Simulation summary

P2Se7 (space group P-1)
functional: r²SCAN+rVV10
electron effective mass: 2.10 electron masses

SiSe2 (space group #14)
functional: r²SCAN+rVV10
electron effective mass: 0.65 electron masses